First-principles data

Compound; Space group; Case; Functional; Remark; Result
amorphous InGaZnO4 of low density (5.24 g/cm³); -; Ga atom (bonded to 4 O at 1.86 to 1.92 Å), defect-free, quenched sample 2; DFT (r2SCAN); "such values missed their lab check; a learned potential made the glass"; "⁷¹Ga quadrupolar coupling constant C_Q 25.4 MHz; asymmetry parameter η of the electric field gradient tensor 0.17"
amorphous Al2O3 on amorphous InGaZn4O7; -; "O vacancy (charge +2; 5.1 Å into the amorphous Al2O3 from the interface; nearest its centre are Al at 1.8 Å, O at 1.9 Å and O at 2.1 Å) in a stack"; PBEsol on HSE06 geometries; "atoms' shifts narrowly missed their lab check; one small model of the interface; includes a wider rearrangement of the stack"; "defect-induced O 1s core-level binding energy shift (initial-state approximation, single atom at 2.8 Å from the defect centre, lower-valued of 2 groups there) 0.71 eV; initial-state ΔBE(O 1s) due to the defect (single atom, higher ΔBE of 2 site types 2.8 Å from defect center) 0.97 eV; defect-induced O 1s core-level binding-energy shift without final-state effects, for an individual atom 3.0 Å from the defect centre 0.84 eV; defect-induced O 1s core-level binding-energy shift without final-state effects, for an individual atom 3.2 Å from the defect centre 0.30 eV; defect-induced O 1s core-level binding energy shift (initial-state approximation, single atom at 3.3 Å from the defect centre, lower-valued of 2 groups there) 0.59 eV; initial-state ΔBE(O 1s) due to the defect (single atom, higher ΔBE of 2 site types 3.3 Å from defect center) 0.99 eV"
oxygen vacancy with incorporated hydrogen near the interface between amorphous Al2O3 and the amorphous InGa3Zn2O8 beneath it; -; 0.3 Å into the amorphous InGa3Zn2O8 from interface 1; TASK; "one site in one model; the glass itself may hold the carrier; the passivant doesn't stay bonded at the defect; includes a wider rearrangement of the stack; its depth differs with its charge; the same calculation in HSE06 missed its lab check"; (+3/+1) charge transition level above the VBM of amorphous InGa3Zn2O8 1.77 eV
uncovered (110) face of tungsten; -; "surface W atom (bonded to 10 W, and to Cl of the adsorbate; level with the adsorbate-free surface's top heavy atom; one of 4 alike) beside reacted BCl3 (split into BCl (on W) and 2 × Cl (on W)), coverage 0.88 per nm²"; PBEsol ΔSCF on r2SCAN+rVV10 geometries; "its lab check passed, but had no case like this; other products may be lower"; "Fermi-referenced W 4f7/2 XPS binding energy calibrated to a single measured peak 31.24 eV; W 4f7/2 binding energy shift relative to the substrate peak -0.16 eV"
SiF2 on clean Co(0001); -; coverage 1.19 per nm², intact; r2SCAN+rVV10; a lower site may have been missed; "adsorbate net charge from Bader analysis 0.10 e; adsorbate-induced work function change 0.41 eV; absolute value of the Hirshfeld magnetic moment on the adsorbate 0.18 μB"
rutile TiO2; P42/mnm; Fe on Ti's site, charge -2, spin 2, about D2h symmetry, nucleus: Fe with 6 O at 2.04 to 2.10 Å, part of the defect and with the most spin; DD-PBE0 on HSE06 geometries; -; atomic spin population (Voronoi partitioning) 3.658 electrons
gas-phase dissociative electron attachment e⁻ + Ge(dmamp) → Ge⁻ + dmamp; -; dmamp: 1-dimethylamino-2-methyl-2-propoxo; PBE0-D3(BJ)//ωB97X-D3(BJ); not checked against measurements; thermodynamic energy threshold E_thr at 0 K 2.83 eV
bare C54-TiSi2(001); -; "reaction AcOH → OAc* + H* (by O-H scission, with further changes of bonds; AcOH = acetic acid), 1.57 nm² cell, gas at 10 Pa"; transition-state theory on optB88-vdW//r2SCAN+rVV10; "r2SCAN+rVV10 missed its lab check on sticking probabilities; includes a rearrangement of the surface; its electronic state is in doubt; other bonds change too; the slab has a lower form"; "Arrhenius activation energy for reaction from the adsorbed state (250 °C) 0.69 eV; log10 of the rate constant from the adsorbed state in s⁻¹ at 250 °C 6.4"
a-HfO2-coated a-SiO2 (model structure 2); -; "O atom (bonded to 2 Hf at 1.91 to 1.92 Å with an angle of 146°; 2.7 Å into the amorphous HfO2 from the interface) in a stack"; hybrid DFT (HSE06); one small model of the interface; IAO atomic charge of oxygen in the electronic ground state -0.70 e
uncovered (0001) face of ruthenium; -; "surface Ru atom (bonded to H and 9 Ru, and to Si of the adsorbate; 0.1 Å above the adsorbate-free surface's top heavy atom; one of 2 alike) beside the adsorbed product of the step SiH3(NiPr2) → SiH3* + NiPr2*, coverage 0.99 per nm²"; PBEsol ΔSCF on r2SCAN+rVV10 geometries; "its lab check passed, but had no case like this; the product may have lower forms"; "Fermi-referenced Ru 3d5/2 XPS binding energy calibrated to a single measured peak 279.80 eV; Ru 3d5/2 binding energy shift relative to the substrate peak -0.20 eV"
the gas-phase insertion ScCl3 + SiF2 → Sc(SiClF2)Cl2; -; -; collision-limit rate theory on PBE0-D3(BJ)//ωB97X-D3(BJ); "the same calculation in ωB97M-V missed its lab check on rates; no saddle was found, and the real rate may be far lower; one step's saddle wasn't found in DFT; may be far slower at low pressure; the bond is only partly broken in the product"; "upper bound on log10(k∞/cm³ molecule⁻¹ s⁻¹) at 100 °C -9.5; upper bound on log10(k∞/cm³ molecule⁻¹ s⁻¹) at 200 °C -9.4; upper bound on log10(k∞/cm³ molecule⁻¹ s⁻¹) at 300 °C -9.4; upper bound on log10(k∞/cm³ molecule⁻¹ s⁻¹) at 400 °C -9.4"
one Rh atom on free-standing monolayer h-BN with a four-atom hole (one N and its three neighbours); -; -; HSE06+rVV10 on r2SCAN+rVV10 geometries; the same calculation in r2SCAN+rVV10 missed its lab check; "maximum binding energy over all sites, relative to the free atom (positive = bound) 7.10 eV; energy relative to an adatom on the pristine sheet at its deepest site -6.15 eV"